According to HISS, the V_Si-B_Si associate in elemental silicon-I (net spin 1 μB at charge 0 and 2 μB at charge -1) (remark: the spin is unsure; this method missed its lab check) has a transition level above valence band (0/-1) of 0.91 eV and a transition level below conduction band (0/-1) of 0.51 eV.
According to scalar-relativistic LDA, a pair of neutral Rb and Nb atoms in vacuum (lowest electronic state found, spin-unrestricted) (remark: unlike r2SCAN's) has a net number of unpaired spins (2.2 Å apart) of 4.
According to r²SCAN-D4//ωB97X-D3(BJ), the reaction RuCl2(CO)2(g) → RuCl(CO)2(g) + Cl(g) (remark: not checked against measurements) has a bond dissociation energy at 0 K of 2.98 eV.
According to CCSD(T)//ωB97X-D3(BJ), gaseous GeH2(iBu) (name: dihydrido(isobutyl)germanium) (remark: not checked against measurements) has a vertical ionization energy of 7.88 eV, an adiabatic ionization energy of 6.92 eV, a vertical electron affinity of 0.85 eV, an adiabatic electron affinity of 1.52 eV and an anion vertical detachment energy of 2.07 eV.
According to r²SCAN, the tetragonal (P42/nmc) phase of HfO2 doped with Y on 12.5% of cation sites, with 3.12% of the O sites vacant for charge compensation (clamped to the polar phase's (111) plane at 0% biaxial strain, in its own lowest orientation, one quasi-random Hf28Y4O62 cell) (remark: not checked against measurements; the tetragonal cell is distorted, and is tetragonal only on average) has a mean optical permittivity of 4.60.
According to HSE06-D3(BJ)//r²SCAN+rVV10, the reaction Ru(PhEt)(Et-chd·H)* + H2 → RuH(PhEt)(Et-chd·H)* + H* (with that H on an atom that held the fragment) on amorphous SiO2 with 4.1 OH per nm², carrying the product of O-H* + Ru(PhEt)(Et-chd) → O-Ru(PhEt)(Et-chd·H)* (1.45 nm² cell) (remark: not checked against measurements; a lower path may exist; one patch of a glass that a learned potential made; other bonds change too; the precursor's own reaction is doubtful; the saddle may be that of another motion; the slab has a lower form) has an activation barrier (from the adsorbed state) of 0.71 eV and a transition-state energy (relative to the separated reactants) of 0.62 eV.
According to LAK on r²SCAN geometries, an H atom (of a hydroxyl; nearest O at 0.972 and 2.05 Å; its O has In at 2.18 Å (which has 6 O), In at 2.30 Å (6 O), In at 2.42 Å (5 O)) at interstitial H (charge -1; as a hydroxyl; nearest metals In at 2.7 Å, In at 2.8 Å, In at 2.9 Å, In at 3.0 Å and Zn at 3.1 Å) in amorphous multicomponent oxide with In, Ga and Zn cations in a mole ratio of 3:1:1 (remark: such values missed their lab check, which had only other elements; a learned potential made the glass; metals trap two of the electrons, and in HSE06 such forms are almost never as stable as charge +1; includes a lasting rearrangement of the glass) has a quadrupole coupling C_Q of ²H of 0.274 MHz and a field-gradient asymmetry η of 0.03.
According to ωB97M-V/SMD//B3LYP-D4, the aqueous oxidation of the Si-H bond of Si(OSiH3)(SiH3)(OH)-H (a cluster model of silicon with oxygen) by H2O2 (3 further explicit waters, etchant at 1 mol/L, multistep oxidation) (remark: this method missed its lab check) has a Gibbs energy barrier at 25 °C (largest rise from the reactants or any minimum reached first) of 119.0 kJ/mol, a log10 of the Eyring rate per bond in s⁻¹ (25 °C, 1 mol/L of etchant) of -8.1 and a log10 of the second-order Eyring rate constant per bond in L mol⁻¹ s⁻¹ (25 °C, dilute limit) of -8.1.
At the rev-vdW-DF2 level, solid Hf(C5H4SiMe3)(C7H7) (C5H4SiMe3 has SMILES C[Si](C)(C)c1cc[cH-]c1, C7H7 has SMILES C1=CC=C[CH-]C=C1) (molecular crystal, space group P21/c, 4 formula units per primitive cell, hypothetical packing copied from the Zr analogue) (remark: this method missed its lab check on differences between like compounds; melting and decomposition are ignored; this method overstates metal-organics' vapor pressures, on average over tenfold; this functional's sublimation energies depend on the pseudopotentials) shows a log10 of the vapor pressure in Pa (25 °C) of -3.1, a log10 of the vapor pressure in Pa (75 °C) of -0.3, a log10 of the vapor pressure in Pa (125 °C) of 1.9, a log10 of the vapor pressure in Pa (175 °C) of 3.5 and a sublimation temperature at a vapor pressure of 1 Torr of 406 K.
At the RPBE//rev-vdW-DF2 level, CH3NC(CH3)NCH2 on the Al-terminated (001) surface of θ-phase CuAl2 (remark: the same calculation in rev-vdW-DF2 missed its lab check) shows an adsorption energy (negative if bound) of -2.29 eV and a formation energy (against CH4(g), NH3(g) and H2(g)) of 4.49 eV.
At the r²SCAN + one-dimensional multiphonon theory with HSE06 coupling level, In on Hf's site next to a vacancy of O in monoclinic HfO2 [P21/c] (on the O site with 3 Hf neighbours at a mean 2.08 Å, net spin 1 μB at charge 0 and 0 μB at charge -1) (remark: one charge is never the lowest (negative U); one vibration describes it poorly; depends on where the coupling is taken; such values missed their lab check badly, and real capture can be far faster) shows a direct multiphonon capture cross-section at 300 K (electron capture at charge 0) of 9.9e-16 cm².
According to CCSD(T)//ωB97X-D3(BJ), the gas-phase dissociative electron attachment e⁻ + SiMe3(NHMe) → SiMe3⁻ + NHMe (remark: not checked against measurements) has a thermochemical threshold energy at 0 K of 3.46 eV.
According to B2GP-PLYP-D3(BJ)//ωB97X-D3(BJ), the gas-phase dissociative ionization e⁻ + Ga(tBu)2 → Ga(tBu) + tBu⁺ + 2 e⁻ (remark: not checked against measurements) has a thermochemical threshold energy at 0 K of 7.73 eV.
According to transition-state theory on rev-vdW-DF2//r²SCAN+rVV10, MoO2Cl2 adsorbed on a full inhibitor layer of phenol (bound by phenol → C6H5O* + H*; 1.7 per nm²), less one molecule per cell, on amorphous Si3N4, surface groups: 4.3 NH2/nm² + 4.3 NH/nm² (1.16 nm² cell, gas at 10 Pa) (remark: not checked against measurements; one patch of a glass that a learned potential made; the slab has a lower form; with estimated vibrations) has a log10 of the equilibrium fractional coverage by the intact molecule, ignoring reactions (400 °C) of -5.4.
At the r²SCAN level, the V_Ti–N complex in titanium trialuminide [#139] (N next to 4 Al and 1 Ti) (remark: not checked against measurements) shows a binding energy of interstitial N to the vacancy (positive if they attract, without zero-point energy) of 0.16 eV and a binding energy of interstitial N to the vacancy (positive if they attract, with zero-point energy) of 0.17 eV.
According to r²SCAN, fcc Al with a Σ19 (331)[1-10] symmetric tilt grain boundary has a radius of the largest interstitial hole, to the nearest nucleus of 2.24 Å.
At the harmonic transition-state theory on r²SCAN+rVV10//rev-vdW-DF2 level, Br loss from SiBr2I* to give SiBrI* and Br* on the Si-terminated (210) facet of TiSi (axis convention b < c < a) (remark: the same calculation in rev-vdW-DF2 missed its lab check on barriers; the saddle is mainly another motion than the bond's breaking) shows a log10 of the forward rate constant in s⁻¹ (200 °C) of 11.5, a log10 of the forward rate constant in s⁻¹ (300 °C) of 11.6, a log10 of the forward rate constant in s⁻¹ (400 °C) of 11.8 and a log10 of the backward rate constant in s⁻¹ (300 °C, per site at unit coverages) of 9.6.
According to r²SCAN, an unsupported 1.12-nm-thick nanosheet with (10-10) faces, made of dipalladium silicide [#189] (14 atomic layers, both faces Pd-terminated and cut 0.34 Å above the next Si layer, 300 K, current along [0001]) (remark: not checked against measurements) has a ballistic conductance per width (Fermi level shifted by -0.2 eV) of 5.41 G₀/nm, a ballistic conductance per width (Fermi level shifted by -0.1 eV) of 4.46 G₀/nm, a ballistic conductance per width (Fermi level shifted by +0.1 eV) of 5.88 G₀/nm and a ballistic conductance per width (Fermi level shifted by +0.2 eV) of 5.71 G₀/nm.
According to transition-state theory on rev-vdW-DF2//r²SCAN+rVV10, the reaction O-H* + MoOCl4 → O-MoOCl3* + HCl at a full inhibitor layer of acetic acid (bound by AcOH + OH* → C2H3O2* + H2O; 5.4 per nm²), less one molecule per cell, on amorphous Al2O3 with 7.2 OH per nm² (1.11 nm² cell, gas at 10 Pa) (remark: not checked against measurements; a surface atom is drawn up, over an unknown barrier; an unconfirmed saddle; one patch of a glass that a learned potential made; the reference layer relaxed to a lower form; the slab has a lower form; with estimated vibrations) has a log10 of the net rate per site in s⁻¹, ignoring competing reactions (250 °C) of -9.2, a log10 of the net rate per site in s⁻¹, ignoring competing reactions (400 °C) of -7.1 and a log10 of the net rate per site in s⁻¹, ignoring competing reactions (550 °C) of -5.7.
At the PBE0-D3(BJ) level, the gas-phase reaction Zr2F8 → 2 ZrF4 (remark: not checked against measurements) shows a dissociation enthalpy at 298 K of 83.0 kJ/mol and a reaction entropy at 298 K and 1 bar of 147 J/(mol K).
At the r²SCAN+rVV10 level, a vacuum-separated Hf0.5Zr0.5O2 (101) slab containing 8 cation planes and constructed from the nonpolar orthorhombic structure (space group Pbcn) (indexed on a 4.9 × 5.7 × 5.2 Å cell, Hf and Zr in alternate planes, bare) (remark: not checked against measurements; it may have no barrier to the lower form; only metastable) shows a surface stress along the cell's 5.69 Å edge (positive if tensile) of 4.17 N/m, a surface stress perpendicular to the cell's 5.69 Å edge (positive if tensile) of 4.59 N/m and a magnitude of the shear surface stress along the cell's 5.69 Å edge of 1.57 N/m.
According to ωB97M-V//ωB97X-D3(BJ), the gas-phase dissociation BMe(NH2)2⁺ → B(NH2)2 + CH3⁺ (remark: not checked against measurements) has a dissociation energy at 0 K of 5.18 eV.
At the HSE level, wurtzite Al0.75Sc0.25N in which Be replaces 4.17% of the cations and O replaces 4.17% of the anions (stress-free, one quasi-random Al34Sc12Be2N46O2 cell) (remark: not checked against measurements) shows a lattice constant a of 3.222 Å and a lattice constant c of 4.965 Å.
At the BEEF-vdW on rescaled rev-vdW-DF2 geometries level, a substitutional Mn atom in the topmost atomic layer of the stepped Ir(211) surface (remark: the same calculation in rev-vdW-DF2 missed its lab check on pure metals) shows a substitution energy (Mn taken from a free Mn atom, Ir returned to solid Ir) of -4.30 eV and a segregation energy (from the like site 4.6 Å deep, negative if this site is favored) of -0.39 eV.
According to r²SCAN+rVV10 on rev-vdW-DF2 geometries, an ordered monolayer of the thiol C6H6S (R-SH → RS* + ½ H2, R = phenyl) on bare Ag(111) surface (remark: this kind of calculation missed its lab check; without the metal adatoms that real thiolates bind) has a packing density with the lowest energy per molecule (out of 3.47, 3.97 and 4.63) of 3.47 molecules/nm².
According to B2GP-PLYP-D3(BJ)//ωB97X-D3(BJ), the RuO + O⁻ channel of DEA to gaseous RuO2 (remark: not checked against measurements) has a thermochemical threshold energy at 0 K of 4.20 eV.
At the rev-vdW-DF2 level, the H-transfer step from adsorbed CH2CHCH to the Mo(110) surface, CH2CHCH* → CHCHCH* + H* shows a C-H distance in the transition state (breaking bond) of 1.53 Å, a magnitude of the transition state's imaginary frequency (rigid slab) of 1060 cm-1, a net Bader charge on the adsorbate in the transition state of -1.27 e and a zero-point correction to the forward barrier of -0.14 eV.
According to r²SCAN, a Ga atom (bonded to 5 O; 3.82 Å from the defect) at an O vacancy holding two H (charge +2; as one H on metal and a hydroxyl; the missing O was bonded to 2 Ga and 1 Zn; nearest metals Ga at 1.9 Å, Ga at 2.0 Å, Zn at 2.9 Å, Ga at 3.3 Å and Ga at 3.3 Å) in amorphous multicomponent oxide with In, Ga and Zn cations in a mole ratio of 1:3:2 (remark: not checked against measurements; a learned potential made the glass; without the cell's charged background, about 0.2 eV higher per unit of positive charge; with the core hole its sign may differ) has an initial-state Ga 1s binding-energy shift (relative to its element's mean in the defect-free film) of 0.14 eV and an initial-state Ga 1s binding-energy shift (relative to the same atom without the defect) of 0.33 eV.
According to a collision-limit estimate on PBE0-D3(BJ) with Lindemann falloff, the gas-phase reaction Cu(hfac)(cod) → Cu(cod) + hfac (cod: 1,5-cyclooctadiene, hfac: hexafluoroacetylacetonate) (remark: not checked against measurements) has a log10 of an upper bound on the rate constant in s⁻¹ (300 °C, in 100 Pa of N2) of -23.0.
According to ωB97M-V//ωB97X-D3(BJ), vapor-phase SbBr2(NH2) splitting into neutral SbBr2 and NH2 fragments (remark: not checked against measurements) has a bond dissociation energy at 0 K of 2.77 eV.
At the GGA-PBEsol level, the anatase polymorph of TiO2 doped substitutionally with 2 Al (for Ti) and interstitially with 2 H per 8 formula units (lowest arrangement found, stress-free, space group P21, the ideal anatase cell's axes a ≤ b) (remark: the same calculation in r2SCAN+rVV10 missed its lab check) shows a soft-mode frequency along a of 257 cm-1, a soft-mode frequency along b of 257 cm-1, a soft-mode frequency along c of 311 cm-1, a soft-mode share of the ionic permittivity along a of 0.16, a soft-mode share of the ionic permittivity along b of 0.16 and a soft-mode share of the ionic permittivity along c of 0.30.
At the CCSD(T)//ωB97X-D3(BJ) level, the gas-phase ion-pair formation e⁻ + IrMe → Ir⁻ + CH3⁺ + e⁻ (remark: not checked against measurements) shows a thermochemical threshold energy at 0 K of 11.02 eV.